| Crystal | Symmetry | Method | Result |
|---|---|---|---|
| SrHg3 | P63/mmc | r²SCAN | formation energy -0.47 eV per atom |
| Zn2SrRb2O4 | C2/m | r²SCAN shifted to the HSE06 gap | refractive index at 589 nm (nearly perpendicular to the ab plane) 1.80; refractive index at 589 nm (at 4° from a) 1.85; refractive index at 589 nm (along b) 1.86 |
| C18H20Ag2N4O6S2 | P-1 | r²SCAN+rVV10 shifted to the HSE06 gap | refractive index at long wavelengths 1.78; electronic permittivity 3.17; refractive index at 589 nm 1.82; birefringence at long wavelengths 0.257; birefringence at 589 nm 0.289; Abbe number 27 |
| YLa4S4 | I4/m | r²SCAN+rVV10 | formation energy -2.11 eV per atom |
| C11H8Br3O7Re | P-1 | r²SCAN+rVV10 | hole mass (at 15° from [110]) 2.4 m_e; hole mass (at 17° from the normal to the ab plane) 6.1 m_e; hole mass (at 19° from [1−1−1]) 16 m_e |
| Ce2SbS5Br | P21/c | r²SCAN | magnetisation 0.11 T |
| InY3 | I4/mmm | r²SCAN | net magnetic moment 0.00 μB per atom |
| CuRbCsAs | P2_1/m | r²SCAN+rVV10 | energy above hull 0.0 meV/atom; cohesive energy 2.63 eV/atom; density 4.65 g/cm³ |